First-principles data

Formula; Symmetry; System; Theory; Remark; Result
NiPdSi; P-62m, #189; (10-10) surface, t_film = 5.3 Å; DFT (PBEsol); -; "mean distance to the nearest neighbour 2.312 Å; distance between the film's outermost nuclei 3.916 Å; shortest distance between two atoms 2.267 Å"
C3GeSn4; R3m, #160; (11-20) surface, t_film = 9.4 Å; DFT (PBE); -; "mean distance to the nearest neighbour 2.244 Å; distance between the film's outermost nuclei 9.377 Å; shortest distance between two atoms 2.112 Å"
ordered PtGe0.5Si0.5; Pmma, #51; (100) surface, t_film = 4.9 Å; DFT (PBEsol); -; "mean distance to the nearest neighbour 2.447 Å; distance between the film's outermost nuclei 2.552 Å; shortest distance between two atoms 2.430 Å"
Ti2HfCN2; P-3m1; (10-10) surface, 8.0 Å film; r2SCAN meta-GGA; -; "mean distance to the nearest neighbour 2.034 Å; distance between the film's outermost nuclei 6.766 Å; shortest distance between two atoms 1.955 Å"
CN2Ti3; C2/m, #12; (100) surface, t_film = 13.5 Å; r2SCAN meta-GGA; -; "mean distance to the nearest neighbour 2.064 Å; distance between the film's outermost nuclei 12.11 Å; shortest distance between two atoms 1.980 Å"
fcc La; Fm-3m; (001) surface, 20.4 Å film; DFT (PBEsol); -; "mean distance to the nearest neighbour 3.545 Å; distance between the film's outermost nuclei 17.51 Å; shortest distance between two atoms 3.516 Å"
ordered Zr0.5Hf0.5N; P4/mmm, #123; (110) surface, t_film = 9.1 Å; DFT (PBEsol); -; "mean distance to the nearest neighbour 2.199 Å; distance between the film's outermost nuclei 6.939 Å; shortest distance between two atoms 2.120 Å"
AgIn; C2/m, #12; (100) surface, t_film = 12.0 Å; DFT (PBE); -; "mean distance to the nearest neighbour 2.966 Å; distance between the film's outermost nuclei 10.49 Å; shortest distance between two atoms 2.889 Å"
wurtzite zinc telluride; P63mc, #186; (11-20) surface, t_film = 10.9 Å; DFT (PBE); -; "mean distance to the nearest neighbour 2.625 Å; distance between the film's outermost nuclei 9.034 Å; shortest distance between two atoms 2.588 Å"
rock-salt strontium selenide; Fm-3m, #225; (110) surface, t_film = 6.6 Å; DFT (PBEsol); -; "mean distance to the nearest neighbour 3.054 Å; distance between the film's outermost nuclei 4.378 Å; shortest distance between two atoms 3.010 Å"
silver (Ag); Fm-3m, #225; (001) surface, t_film = 4.0 Å; DFT-LDA; -; "mean distance to the nearest neighbour 2.772 Å; distance between the film's outermost nuclei 1.919 Å; shortest distance between two atoms 2.772 Å"
C2Zr3; R-3c, #167; (0001) surface, t_film = 10.7 Å; r2SCAN meta-GGA; -; "mean distance to the nearest neighbour 2.261 Å; distance between the film's outermost nuclei 7.863 Å; shortest distance between two atoms 2.205 Å"
ferroelectric orthorhombic zirconium dioxide; -; (100) surface, t_film = 8.0 Å; DFT (PBE); -; "mean distance to the nearest neighbour 2.017 Å; distance between the film's outermost nuclei 7.390 Å; shortest distance between two atoms 1.988 Å"
CNNbTi; R3m, #160; (11-20) surface, t_film = 6.1 Å; DFT (PBEsol); -; "mean distance to the nearest neighbour 2.038 Å; distance between the film's outermost nuclei 4.646 Å; shortest distance between two atoms 1.958 Å"
gallium-I; -; (010) surface, t_film = 15.3 Å; DFT (PBEsol); -; "mean distance to the nearest neighbour 2.574 Å; distance between the film's outermost nuclei 13.43 Å; shortest distance between two atoms 2.522 Å"
HfN6Ti5; C2/m, #12; (100) surface, t_film = 6.5 Å; DFT (PBE); -; "mean distance to the nearest neighbour 2.095 Å; distance between the film's outermost nuclei 4.500 Å; shortest distance between two atoms 2.030 Å"
Mg3SSeTe; P3m1, #156; (11-20) surface, t_film = 4.3 Å; DFT (PBE); -; "mean distance to the nearest neighbour 2.484 Å; distance between the film's outermost nuclei 3.083 Å; shortest distance between two atoms 2.377 Å"
cobalt ferrite (CoFe2O4); Fd-3m, #227; -; DFT (PBE); doubtful; "mean distance to the nearest neighbour 1.929 Å; mean distance from Co to its 4 nearest neighbours 1.923 Å"
CHf2N2Zr; Imm2, #44; (010) surface, t_film = 6.8 Å; DFT (PBEsol); -; "mean distance to the nearest neighbour 2.207 Å; distance between the film's outermost nuclei 4.665 Å; shortest distance between two atoms 2.144 Å"
dichromium pentoxide (Cr2O5); Pmmn, #59; ultrathin sheet, 1L nanosheet; rev-vdW-DF2; doubtful; "mean distance to the nearest neighbour 1.683 Å; height between the outermost atoms 4.758 Å; lattice constant a 3.561 Å; lattice constant b 8.709 Å"
B2La3N3Ni2; I4/mmm, #139; (100) surface, t_film = 3.7 Å; DFT (PBEsol); -; "mean distance to the nearest neighbour 1.906 Å; distance between the film's outermost nuclei 2.743 Å; shortest distance between two atoms 1.429 Å"
ordered CdSe0.5Te0.5; R3m, #160; (11-20) surface, t_film = 6.8 Å; DFT (PBE); -; "mean distance to the nearest neighbour 2.682 Å; distance between the film's outermost nuclei 5.077 Å; shortest distance between two atoms 2.611 Å"
BiBrHgZn; P3m1, #156; (11-20) surface, t_film = 9.4 Å; DFT (PBE); -; "mean distance to the nearest neighbour 2.693 Å; distance between the film's outermost nuclei 8.150 Å; shortest distance between two atoms 2.646 Å"
PbSb2Te4; R-3m, #166; ultrathin sheet, 2-layer; rev-vdW-DF2; -; "mean distance to the nearest neighbour 3.102 Å; height between the outermost atoms 25.21 Å; mean spacing of the layers 13.97 Å"
3R-silver indium oxide; -; (11-20) surface, t_film = 8.2 Å; DFT (PBEsol); -; "mean distance to the nearest neighbour 2.063 Å; distance between the film's outermost nuclei 6.582 Å; shortest distance between two atoms 2.028 Å"
B2 AlRu; Pm-3m; (110) surface, 4.2 Å film; DFT (PBE); -; "mean distance to the nearest neighbour 2.578 Å; distance between the film's outermost nuclei 2.117 Å; shortest distance between two atoms 2.578 Å"
ordered PdGe0.5Si0.5; Pmn21, #31; (100) surface, t_film = 6.9 Å; DFT (PBEsol); -; "mean distance to the nearest neighbour 2.407 Å; distance between the film's outermost nuclei 5.179 Å; shortest distance between two atoms 2.343 Å"
TiSe; Pnma; (001) surface, 15.7 Å film; DFT (PBE); -; "mean distance to the nearest neighbour 2.542 Å; distance between the film's outermost nuclei 14.95 Å; shortest distance between two atoms 2.502 Å"
PdSSe; P212121, #19; (010) surface, t_film = 11.5 Å; DFT (PBEsol); -; "mean distance to the nearest neighbour 2.271 Å; distance between the film's outermost nuclei 10.37 Å; shortest distance between two atoms 2.226 Å"
CuFeO3Sr; Amm2, #38; (010) surface, t_film = 7.9 Å; DFT (PBEsol); -; "mean distance to the nearest neighbour 1.961 Å; distance between the film's outermost nuclei 6.174 Å; shortest distance between two atoms 1.823 Å"
NiPd; P-6m2, #187; (11-20) surface, t_film = 8.0 Å; DFT (PBEsol); -; "mean distance to the nearest neighbour 2.439 Å; distance between the film's outermost nuclei 6.763 Å; shortest distance between two atoms 2.349 Å"
magnesium tin nitride (MgSnN2); P-6m2, #187; (11-20) surface, t_film = 7.5 Å; DFT (PBE); -; "mean distance to the nearest neighbour 2.117 Å; distance between the film's outermost nuclei 5.616 Å; shortest distance between two atoms 2.103 Å"